Simulation summary

transition-state theory on HSE06-D3(BJ)//r²SCAN+rVV10 with a ωB97M-V cluster correction predicts that the etch step (*Si)SiBr3 + H2O(g) → *SiH + SiBr3(OH)(g) (H2O breaking the last Si-Si back bond) on H-terminated Si(111) (one H per surface Si atom) (A_cell = 1.15 nm²) (remark: r2SCAN+rVV10 missed its lab check on barriers) has a log10 reaction rate (s⁻¹ per free site, from gas, 1 Torr, 25 °C) of -27.6, a log10 reaction rate (s⁻¹ per free site, from gas, 1 Torr, 250 °C) of -14.8, a log10 reaction rate (s⁻¹ per free site, from gas, 1 Torr, 600 °C) of -7.8, a log10 of the rate constant in s⁻¹ for reaction from the adsorbed state at 25 °C of -21.6 and a log10 of the rate constant in s⁻¹ for reaction from the adsorbed state at 250 °C of -8.0.

transition-state theory on rev-vdW-DF2//r²SCAN+rVV10 gives the reaction N2H4(g) → NH2* + NH2* (dissociative adsorption; NH2 goes to the N rest atom and NH2 to the Ga adatom) at an adatom and the nearest rest atom (bare Ga and bare N) on clean GaN(000-1)-(2×2) with Ga adatoms (in-plane supercell area 1.05 nm²) (remark: r2SCAN+rVV10 missed its lab check on barriers) a base-10 logarithm of the per-site rate (s⁻¹, per free site) of barrier crossing from the gas at 1 Torr and 700 °C of 3.6, a base-10 logarithm of the per-site rate (s⁻¹, per free site) of barrier crossing from the gas at 1 Torr and 900 °C of 3.4, a base-10 logarithm of the per-site rate (s⁻¹, per free site) of barrier crossing from the gas at 1 Torr and 1100 °C of 3.2, a log10 of the rate constant in s⁻¹ from the adsorbed state at 700 °C of 7.0, a log10 of the rate constant in s⁻¹ from the adsorbed state at 900 °C of 8.0 and a log10 of the rate constant in s⁻¹ from the adsorbed state at 1100 °C of 8.7.

transition-state theory on ωB97M-V//r²SCAN+rVV10 predicts that the reaction AsH3(g) → AsH2* + H* (dissociative adsorption; AsH2 goes to the Ga atom and H to the P atom) at the two atoms of one dimer (bare Ga and bare P) on bare GaP(001)(2×4) mixed-dimer surface (in-plane supercell area 2.36 nm²) (remark: r2SCAN+rVV10 missed its lab check on barriers) has a base-10 logarithm of the per-site rate (s⁻¹, per free site) of barrier crossing from the gas at 1 Torr and 400 °C of -1.7, a base-10 logarithm of the per-site rate (s⁻¹, per free site) of barrier crossing from the gas at 1 Torr and 550 °C of -0.8, a base-10 logarithm of the per-site rate (s⁻¹, per free site) of barrier crossing from the gas at 1 Torr and 700 °C of -0.2, a log10 of the rate constant in s⁻¹ from the adsorbed state at 400 °C of 4.9, a log10 of the rate constant in s⁻¹ from the adsorbed state at 550 °C of 6.4 and a log10 of the rate constant in s⁻¹ from the adsorbed state at 700 °C of 7.3.

transition-state theory on rev-vdW-DF2//r²SCAN+rVV10 gives the etch step Cl2(g) → Cl (held as an anion, near the surface but with no covalent bond to it) + Cl (on the site's own Si and its neighbour Ge), with the surface's Si-Ge parted (the first reaction of Cl2 near the Si-Si back bond of (*Ge)(*GeCl)(*Si)SiCl) on Si0.5Ge0.5(100)-(2×1) slab with every dimer atom bonded to a single Cl (1.22 nm² slab cell) (remark: r2SCAN+rVV10 missed its lab check on barriers; another bond may react more easily; one random arrangement of the alloy) a log10 of the rate per empty site in s⁻¹ for gas-phase reactant at 1 Torr crossing the barrier at 25 °C of -2.5, a log10 of the rate per empty site in s⁻¹ for gas-phase reactant at 1 Torr crossing the barrier at 250 °C of -0.4, a log10 of the rate per empty site in s⁻¹ for gas-phase reactant at 1 Torr crossing the barrier at 600 °C of 0.9, a log10 of the rate constant (s⁻¹) from the adsorbed state at 25 °C of 4.4 and a log10 of the rate constant (s⁻¹) from the adsorbed state at 250 °C of 7.6.

transition-state theory on HSE06-D3(BJ)//r²SCAN+rVV10 predicts that the reaction O-GaEt2* + H2O → O-GaEt(OH)* + C2H6 (co-reactant's ligand exchange; following O-H* + GaEt3 → O-GaEt2* + C2H6; the grafted Ga is bonded to one O and one OH of the surface) on α-cristobalite SiO2(101) with 4.9 single Si-OH groups per nm² (in-plane supercell area 1.63 nm²) (remark: r2SCAN+rVV10 missed its lab check on barriers) has a base-10 logarithm of the per-site rate (s⁻¹, per free site) of barrier crossing from the gas at 1 Torr and 200 °C of -1.6, a base-10 logarithm of the per-site rate (s⁻¹, per free site) of barrier crossing from the gas at 1 Torr and 300 °C of -1.1, a base-10 logarithm of the per-site rate (s⁻¹, per free site) of barrier crossing from the gas at 1 Torr and 400 °C of -0.7, a log10 of the rate constant in s⁻¹ from the adsorbed state at 100 °C of -3.0, a log10 of the rate constant in s⁻¹ from the adsorbed state at 200 °C of 0.1 and a log10 of the rate constant in s⁻¹ from the adsorbed state at 300 °C of 2.1.

transition-state theory on RPBE//r²SCAN+rVV10 gives the etch step *TiF + HF(g) → *TiF-F + H (on 1 OH) (HF splitting its H-F bond; once the site has reacted with 1 HF) on unmodified anatase TiO2(001) (1.28 nm² slab cell) (remark: not checked against measurements; a barrierless path may exist; a lower path may exist) a log10 of the rate per empty site in s⁻¹ for gas-phase reactant at 1 Torr crossing the barrier at 25 °C of -8.9, a log10 of the rate per empty site in s⁻¹ for gas-phase reactant at 1 Torr crossing the barrier at 250 °C of -3.7, a log10 of the rate per empty site in s⁻¹ for gas-phase reactant at 1 Torr crossing the barrier at 600 °C of -0.9 and a log10 of the rate constant (s⁻¹) from the adsorbed state at 25 °C of -1.5.

transition-state theory on r²SCAN+rVV10 predicts that the etch step HCl(g) → Cl (on 1 Al and 2 Ni) + H (on 1 Al and 1 Ni) (HCl breaking its H-Cl bond) on unpassivated NiAl(110) surface (0.92 nm² slab cell) (remark: not checked against measurements) has a log10 of the rate per empty site in s⁻¹ for gas-phase reactant at 1 Torr crossing the barrier at 600 °C of 4.5, a log10 of the rate constant (s⁻¹) from the adsorbed state at 25 °C of 11.1, a log10 of the rate constant (s⁻¹) from the adsorbed state at 250 °C of 11.5 and a log10 of the rate constant (s⁻¹) from the adsorbed state at 600 °C of 11.7.

transition-state theory on HSE06-D3(BJ)//r²SCAN+rVV10 with a ωB97M-V cluster correction gives the reaction NH3(g) → NH2* + H* (dissociative adsorption) at two bonded surface atoms (bare Ge and bare Ge) on otherwise H-saturated Ge(110) (in-plane supercell area 1.36 nm²) (remark: r2SCAN+rVV10 missed its lab check on barriers) a base-10 logarithm of the per-site rate (s⁻¹, per free site) of barrier crossing from the gas at 1 Torr and 300 °C of -1.9, a base-10 logarithm of the per-site rate (s⁻¹, per free site) of barrier crossing from the gas at 1 Torr and 400 °C of -1.4, a base-10 logarithm of the per-site rate (s⁻¹, per free site) of barrier crossing from the gas at 1 Torr and 500 °C of -0.9, a log10 of the rate constant in s⁻¹ from the adsorbed state at 300 °C of -1.3, a log10 of the rate constant in s⁻¹ from the adsorbed state at 400 °C of 0.8 and a log10 of the rate constant in s⁻¹ from the adsorbed state at 500 °C of 2.3.

transition-state theory on rev-vdW-DF2//r²SCAN+rVV10 predicts that the etch step CHF3(g) → CHF2 (on 2 Co) + F (on 3 Co) (CHF3 breaking its C-F bond) on uncovered Co(0001) surface (0.84 nm² slab cell) (remark: not checked against measurements) has a log10 of the rate per empty site in s⁻¹ for gas-phase reactant at 1 Torr crossing the barrier at 25 °C of -17.8, a log10 of the rate per empty site in s⁻¹ for gas-phase reactant at 1 Torr crossing the barrier at 250 °C of -8.7, a log10 of the rate per empty site in s⁻¹ for gas-phase reactant at 1 Torr crossing the barrier at 600 °C of -3.6, a log10 of the rate constant (s⁻¹) from the adsorbed state at 25 °C of -9.8 and a log10 of the rate constant (s⁻¹) from the adsorbed state at 250 °C of -0.1.

transition-state theory on r²SCAN+rVV10 gives the etch step CH3F(g) → CH3 (on 1 O) + F (on 1 In and 1 Zn) (CH3F breaking its C-F bond) on clean a-InGaZnO4 (1.16 nm² slab cell) (remark: not checked against measurements; one patch of a glass that a learned potential made) a log10 of the rate per empty site in s⁻¹ for gas-phase reactant at 1 Torr crossing the barrier at 250 °C of -6.8, a log10 of the rate per empty site in s⁻¹ for gas-phase reactant at 1 Torr crossing the barrier at 600 °C of -3.1, a log10 of the rate constant (s⁻¹) from the adsorbed state at 25 °C of -15.9, a log10 of the rate constant (s⁻¹) from the adsorbed state at 250 °C of -4.0 and a log10 of the rate constant (s⁻¹) from the adsorbed state at 600 °C of 2.4.

transition-state theory on ωB97M-V//r²SCAN+rVV10 gives the reaction SiCl2(g) + CH3* → CH2(SiHCl2)* (insertion in a surface bond) at a surface C atom at a step's edge on stepped 4H-SiC(0001) surface with bilayer steps, H-terminated except at the reaction site (H on an adjacent C, 2.62 nm² surface cell) (remark: not checked against measurements) a base-10 logarithm of the per-site rate (s⁻¹, per free site) of barrier crossing from the gas at 1 Torr and 1100 °C of -5.4, a base-10 logarithm of the per-site rate (s⁻¹, per free site) of barrier crossing from the gas at 1 Torr and 1350 °C of -4.2, a base-10 logarithm of the per-site rate (s⁻¹, per free site) of barrier crossing from the gas at 1 Torr and 1600 °C of -3.3 and a log10 of the rate constant in s⁻¹ from the adsorbed state at 1100 °C of 4.1.

transition-state theory on r²SCAN+rVV10 gives the etch step CH3F(g) → CH3 (on 2 Cu) + F (on 2 Cu) (CH3F breaking its C-F bond) on uncovered Cu(100) surface (1.01 nm² slab cell) (remark: not checked against measurements) a log10 of the rate per empty site in s⁻¹ for gas-phase reactant at 1 Torr crossing the barrier at 25 °C of -9.4, a log10 of the rate per empty site in s⁻¹ for gas-phase reactant at 1 Torr crossing the barrier at 250 °C of -3.7, a log10 of the rate per empty site in s⁻¹ for gas-phase reactant at 1 Torr crossing the barrier at 600 °C of -0.4, a log10 of the rate constant (s⁻¹) from the adsorbed state at 25 °C of -4.5, a log10 of the rate constant (s⁻¹) from the adsorbed state at 250 °C of 3.0 and a log10 of the rate constant (s⁻¹) from the adsorbed state at 600 °C of 7.1.